amorphous In-Ga-Zn oxide (In:Ga:Zn = 1:1:2), O atom (bonded to 1 In, 1 Ga and 1 Zn; 3.04 Å from the defect) at an O vacancy (charge +2; the missing O was bonded to 2 In and 1 Ga; nearest metals In at 2.3 Å, In at 2.3 Å, Ga at 3.2 Å, Ga at 3.3 Å and Ga at 3.3 Å) by r2SCAN (remark: not checked against measurements; a learned potential made the glass; includes a lasting rearrangement of the glass; without the cell's charged background, about 0.2 eV higher per unit of positive charge; with the core hole its sign may differ) -> initial-state O 1s binding-energy shift (relative to its element's mean in the defect-free film) 0.33 eV, initial-state O 1s binding-energy shift (relative to the same atom without the defect) 0.55 eV
a-InGaZnO (In:Ga:Zn = 5:1:3), O atom (bonded to 3 In and 1 Zn; 2.77 Å from the defect) at two interstitial H from a split H2 (charge 0; as one H on metal and a hydroxyl; the metals nearest to either H are Zn at 1.7 Å, Zn at 2.0 Å, In at 2.5 Å, In at 2.6 Å and In at 2.6 Å) by r2SCAN (remark: not checked against measurements; a learned potential made the glass; with the core hole its sign may differ) -> initial-state O 1s binding-energy shift (relative to its element's mean in the defect-free film) 0.21 eV, initial-state O 1s binding-energy shift (relative to the same atom without the defect) -0.08 eV
amorphous indium zinc oxide with an atomic In:Zn ratio of 1:5, O atom (bonded to 1 In and 3 Zn; 3.21 Å from the defect) at an O vacancy (charge 0; the missing O was bonded to 4 Zn; nearest metals Zn at 1.6 Å, Zn at 1.7 Å, Zn at 1.8 Å, Zn at 2.5 Å and In at 3.0 Å) by r2SCAN (remark: not checked against measurements; a learned potential made the glass; it may ionize in a larger cell; with the core hole its sign may differ) -> initial-state O 1s binding-energy shift (relative to its element's mean in the defect-free film) 0.24 eV, initial-state O 1s binding-energy shift (relative to the same atom without the defect) 0.00 eV
amorphous In-Ga-Zn oxide (In:Ga:Zn = 1:4:1), O atom (bonded to 1 In, 1 Ga and 2 Zn; 3.86 Å from the defect) at interstitial H (charge +1; as a hydroxyl; nearest metals Zn at 2.4 Å, In at 2.7 Å, In at 2.8 Å, Zn at 2.9 Å and Ga at 3.2 Å) by r2SCAN (remark: not checked against measurements; a learned potential made the glass; without the cell's charged background, about 0.2 eV higher per unit of positive charge; with the core hole its sign may differ) -> initial-state O 1s binding-energy shift (relative to its element's mean in the defect-free film) 0.02 eV, initial-state O 1s binding-energy shift (relative to the same atom without the defect) 0.18 eV